Computed values

Compound  Case  Functional  Remark  Result
interstitial O near the interface of SiO2 on Si3N4  2.4 Å into the amorphous Si3N4 from interface 1, bonded to 2 Si at charge 0, bonded to 2 Si at charge -2, Fermi level at the VBM of amorphous Si3N4, against O2 molecules  HISS  one site in one model; not checked against measurements  formation energy of the 0 charge state -2.01 eV; formation energy of the -1 charge state 0.91 eV; formation energy of the -2 charge state 2.91 eV
amorphous oxide with a metal composition of In:Ga:Zn = 3:1:2  In atom (neighbours O at 2.02, 2.05, 2.14, 2.25, 2.43 and 2.46 Å; nearest metal Ga at 3.09 Å; 3.33 Å from the defect) at interstitial H (charge 0; as H on metal; nearest metals Zn at 1.7 Å, Zn at 1.9 Å, Zn at 2.7 Å, In at 3.0 Å and Zn at 3.1 Å)  HSE06 on r2SCAN geometries  a learned potential made the glass; the structure isn't a minimum in HSE06; this method's Ga and In couplings were 30 to 70% too small in two measured radicals; the isotropic part lacks core polarization; this form is never the stable one in HSE06  isotropic ¹¹⁵In HFCC -21.7 MHz; A_min(¹¹⁵In) (hyperfine principal value of smallest magnitude) -21.1 MHz; A_mid(¹¹⁵In) (hyperfine principal value of intermediate magnitude) -21.9 MHz; largest-magnitude eigenvalue of the In-115 hyperfine matrix -22.0 MHz